First-principles data

Formula, Symmetry, Functional, Result
MnZn2Al, P4/mmm, r2SCAN, absolute value of the nuclear quadrupole coupling constant of zinc 7.82 MHz; highest zero-field quadrupole resonance frequency of the Zn nuclei 2.29 MHz; EFG V_zz (Al) 1.64 ×10²¹ V/m²; η of the EFG at Al 0.00; absolute value of the nuclear quadrupole coupling constant of aluminum 5.82 MHz; highest zero-field quadrupole resonance frequency of the Al nuclei 1.75 MHz
SrCaCdBr6, "P-31c, trigonal", r2SCAN+rVV10, absolute value of the nuclear quadrupole coupling constant of calcium 0.270 MHz; highest zero-field quadrupole resonance frequency of the Ca nuclei 0.058 MHz; EFG V_zz (Cd) -0.20 ×10²¹ V/m²; η of the EFG at Cd 0.00; EFG V_zz (Br) -13.6 ×10²¹ V/m²; η of the EFG at Br 0.98
SrCaMn2O6, "Cmmm, orthorhombic", r2SCAN+U, absolute value of the nuclear quadrupole coupling constant of calcium 2.78 MHz; highest zero-field quadrupole resonance frequency of the Ca nuclei 0.592 MHz; EFG V_zz (Mn) -1.33 ×10²¹ V/m²; η of the EFG at Mn 0.22; absolute value of the nuclear quadrupole coupling constant of manganese 10.6 MHz; highest zero-field quadrupole resonance frequency of the Mn nuclei 3.16 MHz
Ba2La2Sb2O, "I4/mmm, tetragonal", r2SCAN+rVV10, absolute value of the nuclear quadrupole coupling constant of lanthanum 82.8 MHz; highest zero-field quadrupole resonance frequency of the La nuclei 17.7 MHz; EFG V_zz (Sb) -0.06 ×10²¹ V/m²; η of the EFG at Sb 0.00; absolute value of the nuclear quadrupole coupling constant of antimony 0.726 MHz; highest zero-field quadrupole resonance frequency of the Sb nuclei 0.218 MHz
ordered SrIn0.5Al3.5, "P-4m2, tetragonal", r2SCAN, absolute value of the nuclear quadrupole coupling constant of indium 161 MHz; highest zero-field quadrupole resonance frequency of the In nuclei 26.8 MHz
MgNiAu6, "P4/mmm, tetragonal", r2SCAN, absolute value of the nuclear quadrupole coupling constant of nickel 2.53 MHz; highest zero-field quadrupole resonance frequency of the Ni nuclei 1.26 MHz
C14H9BrOS, "P2_1, monoclinic", r2SCAN+rVV10, absolute value of the nuclear quadrupole coupling constant of sulfur 38.9 MHz; highest zero-field quadrupole resonance frequency of the S nuclei 21.3 MHz; EFG V_zz (Br) 73.2 ×10²¹ V/m²; η of the EFG at Br 0.08; absolute value of the nuclear quadrupole coupling constant of bromine 547 MHz; highest zero-field quadrupole resonance frequency of the Br nuclei 274 MHz
ZrCu2Zn, "P6_3/mmc, hexagonal", r2SCAN, absolute value of the nuclear quadrupole coupling constant of copper 3.22 MHz; highest zero-field quadrupole resonance frequency of the Cu nuclei 1.61 MHz; EFG V_zz (Zn) 7.87 ×10²¹ V/m²; η of the EFG at Zn 0.00; absolute value of the nuclear quadrupole coupling constant of zinc 23.2 MHz; highest zero-field quadrupole resonance frequency of the Zn nuclei 6.97 MHz
CoGaGe, P4/nmm, r2SCAN, absolute value of the nuclear quadrupole coupling constant of gallium 21.6 MHz; highest zero-field quadrupole resonance frequency of the Ga nuclei 10.8 MHz; EFG V_zz (Ge) -6.71 ×10²¹ V/m²; η of the EFG at Ge 0.00; absolute value of the nuclear quadrupole coupling constant of germanium 31.8 MHz; highest zero-field quadrupole resonance frequency of the Ge nuclei 5.30 MHz
SrMg2PtGa, I4mm, r2SCAN, absolute value of the nuclear quadrupole coupling constant of magnesium 4.82 MHz; highest zero-field quadrupole resonance frequency of the Mg nuclei 1.38 MHz; EFG V_zz (Ga) -5.84 ×10²¹ V/m²; η of the EFG at Ga 0.00; absolute value of the nuclear quadrupole coupling constant of gallium 24.1 MHz; highest zero-field quadrupole resonance frequency of the Ga nuclei 12.1 MHz
LiInUCl6, "P-31c, trigonal", r2SCAN+U, absolute value of the nuclear quadrupole coupling constant of indium 24.4 MHz; highest zero-field quadrupole resonance frequency of the In nuclei 4.06 MHz; EFG V_zz (Cl) 3.61 ×10²¹ V/m²; η of the EFG at Cl 0.97; absolute value of the nuclear quadrupole coupling constant of chlorine 7.12 MHz; highest zero-field quadrupole resonance frequency of the Cl nuclei 4.08 MHz
Fe4CoGa2, R-3m, r2SCAN, absolute value of the nuclear quadrupole coupling constant of gallium 6.60 MHz; highest zero-field quadrupole resonance frequency of the Ga nuclei 3.30 MHz